First-principles data

According to r2SCAN, SrCa2Zn2Si2 (R-3m) has a lattice parameter a of 4.202 Å and a lattice constant c of 36.14 Å. At the HISS level, BaHo2PdO5 (P4/mbm, No. 127) shows a magnetization M of 0.89 μ_B/atom. At the BEEF-vdW level, the (100) surface of Ir2Ni8Zn (C2/m) (12.2 Å film) shows a magnetization M of 0.48 μ_B/atom. At the r2SCAN level, the (010) surface of bowieite (rhodium sesquisulfide) (8.9 Å thick) shows a CBM depth below vacuum of 5.61 eV. At the PBEsol level, SbAuF6 (P-1, No. 2) shows a lattice parameter a of 5.353 Å, a unit-cell edge length b of 5.816 Å and a lattice constant c of 5.911 Å. According to vdW-DF3-opt1, Y3Cu7Zn2 (C2/m) has an electronic density of states near the Fermi level (within about 0.4 eV) of 0.580 states/eV per atom. According to PET-OMat-S (machine-learned potential), Pt2Te (P63/mmc) has a heat of formation of -0.17 eV per atom. According to HSE06, the (110) surface of Sr3CaZn2 (P4mm, No. 99) (10.9 Å thick) has a work function Φ of 2.76 eV.